At the HSE06-D3(BJ)//r2SCAN+rVV10 level, the etch step (*O)Si(OH)3 + H2O(g) + H2O(g) → *OH + H2O(g) + Si(OH)4(g) (H2O breaking the last Si-O back bond, with a second H2O as the proton's relay; once the site has reacted with 2 H2O) on SiO2 (amorphous, OH surface density 4.1/nm²) (Si site with initial Si-O bond lengths of 1.61, 1.61, 1.63 and 1.65 Å, cleavage of the 1.63 Å bond, 1.45 nm² surface cell) (remark: one patch of a glass that a learned potential made; one site of one small amorphous model; the surface is metastable, as it has a lower form) shows a lowest unoccupied eigenvalue of the reacted slab, referenced to the vacuum level, with no gas-phase products present of -1.41 eV.
At the r2SCAN+rVV10 level, the etch step (*Si)3Si• + PF5(g) → (*Si)3SiF + PF4(g) (the dangling bond taking F from PF5) on Si(111) surface with each topmost Si atom bonded to one H atom (1.15 nm² supercell) (remark: its k-points omit Γ, so the gap may be too wide) shows a lowest unoccupied eigenvalue of the reacted slab, referenced to the vacuum level, with no gas-phase products present of -3.83 eV.